Formula; Case; Functional; Remark; Indium-115 quadrupolar coupling C_Q [MHz]; Asymmetry parameter η of the electric field gradient tensor
amorphous InGaZnO4 of low density (4.75 g/cm³); "In atom (bonded to 5 O; 3.96 Å from the defect) at an O vacancy (charge 0; the missing O was bonded to 2 In and 1 Zn; nearest metals Zn at 1.6 Å, In at 1.9 Å, In at 2.5 Å, Ga at 3.0 Å and Ga at 3.5 Å)"; r²SCAN; "such values missed their lab check, which had only other elements; a learned potential made the glass"; 132; 0.61